Relaxed structures from a DFT study of these cases:
- a 2-atom Re cluster on bare β-Si3N4(0001)
- a single Re adatom on bare β-Si3N4(0001)
- a 3-atom Re cluster on bare β-Si3N4(0001)
- a 4-atom Re cluster on bare β-Si3N4(0001)
- a 5-atom Re cluster on bare β-Si3N4(0001)
- a 6-atom Re cluster on bare β-Si3N4(0001)

They can include metastable forms and reference structures, such as a clean host or a free molecule. Learned potentials proposed many of the starting structures, and made any amorphous part.

A slab (H18N60Re6Si45), relaxed in PBEsol with the first 60 atoms held:
129
Lattice="13.1581 0 0 -6.5791 11.3953 0 0 0 25.8" pbc="T T F"
H 10.907 0.976 2
H 6.859 1.36 2
H 1.971 1.461 2
H 4.328 4.775 2
H 0.28 5.159 2
H 8.55 5.26 2
H -2.251 8.573 2
H 6.859 8.957 2
H 1.971 9.058 2
H 4.547 1.866 2.36
H -0.658 2.726 2.36
H 9.269 3.005 2.36
H -2.032 5.664 2.36
H 5.922 6.525 2.36
H 2.69 6.803 2.36
H 4.547 9.463 2.36
H -0.657 10.323 2.36
H -3.889 10.601 2.36
N 8.772 0 3.197
Si 10.487 0.212 3.197
Si 7.731 1.379 3.197
Si 1.52 2.207 3.197
N -0.204 2.392 3.197
N 4.609 2.426 3.197
N 8.752 2.779 3.197
N 2.193 3.798 3.197
Si 3.908 4.011 3.197
Si 1.152 5.177 3.197
Si 8.099 6.006 3.197
N -1.97 6.225 3.197
N 6.376 6.19 3.197
N 2.173 6.577 3.197
N -4.386 7.597 3.197
Si -2.672 7.809 3.197
Si 7.731 8.975 3.197
Si 1.52 9.804 3.197
N -0.204 9.989 3.197
N 4.609 10.023 3.197
N -4.406 10.375 3.197
N 4.386 0 4.649
N 10.985 1.02 4.649
N 1.97 1.372 4.649
N 6.782 1.406 4.649
Si 5.059 1.591 4.649
Si -1.152 2.42 4.649
Si 9.251 3.586 4.649
N -2.193 3.798 4.649
N 4.406 4.818 4.649
N 0.203 5.205 4.649
N 8.549 5.171 4.649
Si -1.52 5.39 4.649
Si 5.427 6.218 4.649
Si 2.672 7.384 4.649
N 4.386 7.597 4.649
N -2.173 8.617 4.649
N 1.97 8.969 4.649
N 6.782 9.003 4.649
Si 5.059 9.188 4.649
Si -1.152 10.017 4.649
Si -3.908 11.183 4.649
N -2.009 6.263 6.044
N 8.757 0.005 6.141
Si 10.489 0.171 6.09
Si 7.74 1.401 6.087
Si 1.529 2.208 6.11
N -0.206 2.391 6.074
N 4.655 2.415 6.12
N 8.761 2.823 6.146
N 2.203 3.795 6.126
Si 3.926 3.995 6.087
Si 1.176 5.195 6.11
Si 8.057 6.011 6.082
N 6.34 6.152 6.125
N 2.159 6.611 6.115
N 8.742 7.6 6.147
Si -2.71 7.855 6.103
Si 7.713 9.006 6.127
Si 1.499 9.788 6.09
N -0.226 9.961 6.116
N 4.623 9.998 6.117
N -4.387 10.389 6.127
N 10.942 1.009 7.521
Si -1.171 2.365 7.488
N 0.185 5.177 7.53
Si -1.478 5.515 7.459
N 2.066 9.015 7.542
N 4.413 0.001 7.602
N 1.943 1.403 7.574
N 6.835 1.44 7.589
Si 9.218 3.635 7.64
N 4.329 4.826 7.558
N 8.582 5.23 7.581
N 4.358 7.567 7.627
N -2.187 8.577 7.597
N 6.795 8.986 7.579
Si 5.052 9.134 7.607
Si -3.884 11.223 7.606
Si 5.061 1.61 7.664
N -2.176 3.843 7.652
Si 5.401 6.196 7.66
Si 2.625 7.33 7.694
Si -1.137 9.997 7.653
Si 7.97 1.349 8.839
Si 3.763 3.793 8.795
Si 7.92 6.25 8.806
Si 1.422 9.943 8.803
N -0.249 2.559 8.93
Si -2.638 7.688 9.035
N -0.172 10.081 9.039
Si 10.659 0.244 9.106
Si 1.489 2.168 9.128
N 4.572 2.407 9.06
N 8.881 2.744 9.131
N -1.972 6.096 9.052
N 6.332 6.199 9.069
N 2.052 6.601 9.07
Si 7.65 9.089 9.142
N 4.601 9.983 9.056
N -4.379 10.43 9.074
Si 1.079 5.256 9.155
N 2.144 3.808 9.267
N -4.38 7.635 9.287
N 2.279 11.374 9.302
Re -1.361 4.236 9.602
Re 1.489 0.179 10.534
Re 12.189 1.391 10.498
Re 5.931 10.188 10.535
Re 10.302 2.916 10.635
Re 0.031 0.07 12.333

A slab (H18N60Re6Si45), relaxed in rev-vdW-DF2 with the first 60 atoms held:
129
Lattice="13.1581 0 0 -6.5791 11.3953 0 0 0 25.8" pbc="T T F"
H 10.907 0.976 2
H 6.859 1.36 2
H 1.971 1.461 2
H 4.328 4.775 2
H 0.28 5.159 2
H 8.55 5.26 2
H -2.251 8.573 2
H 6.859 8.957 2
H 1.971 9.058 2
H 4.547 1.866 2.36
H -0.658 2.726 2.36
H 9.269 3.005 2.36
H -2.032 5.664 2.36
H 5.922 6.525 2.36
H 2.69 6.803 2.36
H 4.547 9.463 2.36
H -0.657 10.323 2.36
H -3.889 10.601 2.36
N 8.772 0 3.197
Si 10.487 0.212 3.197
Si 7.731 1.379 3.197
Si 1.52 2.207 3.197
N -0.204 2.392 3.197
N 4.609 2.426 3.197
N 8.752 2.779 3.197
N 2.193 3.798 3.197
Si 3.908 4.011 3.197
Si 1.152 5.177 3.197
Si 8.099 6.006 3.197
N -1.97 6.225 3.197
N 6.376 6.19 3.197
N 2.173 6.577 3.197
N -4.386 7.597 3.197
Si -2.672 7.809 3.197
Si 7.731 8.975 3.197
Si 1.52 9.804 3.197
N -0.204 9.989 3.197
N 4.609 10.023 3.197
N -4.406 10.375 3.197
N 4.386 0 4.649
N 10.985 1.02 4.649
N 1.97 1.372 4.649
N 6.782 1.406 4.649
Si 5.059 1.591 4.649
Si -1.152 2.42 4.649
Si 9.251 3.586 4.649
N -2.193 3.798 4.649
N 4.406 4.818 4.649
N 0.203 5.205 4.649
N 8.549 5.171 4.649
Si -1.52 5.39 4.649
Si 5.427 6.218 4.649
Si 2.672 7.384 4.649
N 4.386 7.597 4.649
N -2.173 8.617 4.649
N 1.97 8.969 4.649
N 6.782 9.003 4.649
Si 5.059 9.188 4.649
Si -1.152 10.017 4.649
Si -3.908 11.183 4.649
N 8.76 0.004 6.141
Si 10.493 0.172 6.097
Si 7.741 1.399 6.092
Si 1.527 2.207 6.116
N -0.21 2.393 6.082
N 4.656 2.414 6.126
N 2.202 3.795 6.129
Si 3.926 3.994 6.093
Si 1.176 5.197 6.115
Si 8.057 6.011 6.088
N 6.339 6.151 6.13
N -2.006 6.256 6.054
N 2.16 6.613 6.122
N 8.744 7.601 6.147
Si -2.705 7.853 6.112
Si 7.714 9.007 6.132
Si 1.498 9.788 6.096
N -0.228 9.962 6.122
N 4.626 9.997 6.123
N -4.388 10.392 6.132
N 8.764 2.822 6.151
N 10.946 1.005 7.537
Si -1.167 2.363 7.503
N 0.193 5.181 7.544
Si -1.472 5.513 7.473
N 4.41 0.001 7.611
N 1.936 1.403 7.588
N 6.839 1.436 7.598
Si 9.213 3.633 7.65
N 4.33 4.819 7.569
N 8.578 5.229 7.591
N 4.361 7.567 7.632
N -2.186 8.57 7.611
N 2.059 9.019 7.555
N 6.799 8.988 7.59
Si 5.056 9.135 7.616
Si -3.889 11.223 7.615
Si 5.067 1.608 7.674
N -2.177 3.84 7.673
Si 5.4 6.19 7.67
Si 2.626 7.338 7.703
Si -1.142 9.992 7.663
Si 3.781 3.799 8.829
Si 7.924 6.231 8.84
Si 1.419 9.928 8.838
Si 7.949 1.355 8.873
N -0.257 2.553 8.958
Si 10.657 0.237 9.122
Si 1.485 2.169 9.148
N 4.585 2.405 9.077
N 8.87 2.748 9.147
N -1.974 6.096 9.064
N 6.33 6.193 9.084
N 2.06 6.611 9.089
Si -2.618 7.712 9.09
N 4.603 9.977 9.072
N -0.178 10.082 9.053
N -4.383 10.43 9.088
Si 1.088 5.265 9.177
Si 7.656 9.079 9.157
N 2.151 3.809 9.282
N -4.378 7.627 9.297
N 2.271 11.375 9.314
Re -1.371 4.242 9.649
Re 12.176 1.378 10.55
Re 1.497 0.178 10.57
Re 5.932 10.16 10.575
Re 10.287 2.923 10.692
Re 0.037 0.04 12.387
